{"formula": "AlCu", "sg": "P-6m2", "case": "+2% uniaxial strain along [1-100]", "xc": "PET-MAD-S 1.6 (machine-learned potential)", "remark": "without LO-TO splitting", "highest zone-center phonon [cm⁻¹]": 312}
{"formula": "hexagonal ZrWC2", "sg": "P-6m2", "case": "+1% biaxial strain in the (0001) plane", "xc": "PBEsol", "remark": "without LO-TO splitting", "highest zone-center phonon [cm⁻¹]": 684}
{"formula": "hexagonal Ti4ZnGeC2", "sg": "P-6m2", "xc": "PET-MAD-S 1.6 (machine-learned potential)", "remark": "without LO-TO splitting", "highest zone-center phonon [cm⁻¹]": 638}
{"formula": "SnGeSe2", "sg": "Pm", "xc": "PBEsol", "remark": "without LO-TO splitting", "highest zone-center phonon [cm⁻¹]": 137}
{"formula": "B2 AuMn", "sg": "Pm-3m", "xc": "rVV10", "remark": "not the ground state; without LO-TO splitting", "highest zone-center phonon [cm⁻¹]": 162}
{"formula": "orthorhombic BAl3N4", "sg": "Pmm2", "xc": "r2SCAN", "remark": "without LO-TO splitting", "highest zone-center phonon [cm⁻¹]": 914}
{"formula": "trigonal Fe2Co3Ni", "sg": "P3m1", "xc": "EAM (force field)", "remark": "without LO-TO splitting", "highest zone-center phonon [cm⁻¹]": 303}
{"formula": "SiGe7", "sg": "Amm2", "case": "-1% uniaxial strain along [010]", "xc": "PBE", "remark": "without LO-TO splitting", "highest zone-center phonon [cm⁻¹]": 368}
{"formula": "hexagonal Mg2Bi", "sg": "P6/mmm", "xc": "PET-OMat-S (machine-learned potential)", "remark": "without LO-TO splitting", "highest zone-center phonon [cm⁻¹]": 227}
{"formula": "trigonal In2GaPSb2", "sg": "P3m1", "xc": "LDA", "remark": "without LO-TO splitting", "highest zone-center phonon [cm⁻¹]": 309}
{"formula": "Ta2NbPO10", "sg": "Pmm2", "xc": "PET-OMat-S+D3(BJ) (machine-learned potential)", "remark": "without LO-TO splitting", "highest zone-center phonon [cm⁻¹]": 970}
{"formula": "tetragonal BaAg2O2", "sg": "I41/amd", "case": "on the lattice of SrAg2O2", "xc": "r2SCAN", "remark": "without LO-TO splitting", "highest zone-center phonon [cm⁻¹]": 586}